Computed values

crystal & symmetry & case & method & remark & result \\
\hline
low-cristobalite SiO$_{2}$(101) with 4.9 single silanol groups per square nanometre & - & reaction O-SiMe2(NMe2)* + MeOH → O-SiMe2(OMe)* + HNMe2 (co-reactant's ligand exchange; following O-H* + SiMe2(NMe2)2 → O-SiMe2(NMe2)* + HNMe2; the grafted Si is bonded to one O of the surface), 1.63 nm² cell & ωB97M-V//r2SCAN+rVV10 & not checked against measurements; the by-product is still bonded & reaction energy from separated reactants to adsorbed products, before desorption 0.26 eV \\
silicon & Fd$\bar{3}$m & interstitial Cl at the 30° Shockley partial, Burgers vector 1/6⟨112⟩, line along ⟨110⟩, glide plane (111), core structure: glide set, with its core atoms paired along the line, one defect per 15.4 Å of line & HSE06 on r2SCAN geometries & not checked against measurements & equilibrium charge state q at the dislocation core for E$_{F}$ = E$_{VBM}$ + E$_{g}$/2 -1 e; equilibrium charge state q in the bulk for E$_{F}$ = E$_{VBM}$ + E$_{g}$/2 1 e; charge transition level ε(+1/-1) at the dislocation core, relative to the bulk VBM 0.41 eV; charge transition level ε(+1/0) in the bulk, relative to the VBM 1.10 eV \\